| Compound | Case | Functional | Remark | Energy of the transition state relative to the gas-phase reactant [eV] |
|---|---|---|---|---|
| *NH3 → *NH2 + *H on Rh(211) predosed with chlorine to 5.6 atoms nm⁻² | surface cell area 1.07 nm² | RPBE//rev-vdW-DF2 | the barrier may be too high, as the path starts above the reactants' lowest state; the layer rearranges into a higher form than its reference, and a lower one may exist; any barrier to entering the layer is left out | 1.05 |
| reaction Ru(cymene)(chd)* → Ru(cymene)* + chd* on Ru(0001) precovered with 7.5 O per nm² | 1.59 nm² cell, chd: 1,3-cyclohexadiene, cymene: p-cymene | RPBE//rev-vdW-DF2 | the path may rise further; only an estimate, as no saddle converged | 1.45 |
| the reaction HCOOH* → COOH* + H* on Mo(321) precovered with 3.6 N(CH3)2 per nm² | 1.11 nm² cell | rev-vdW-DF2 | this method missed its lab check on clean surfaces' barriers; any barrier to entering the layer is left out | -1.30 |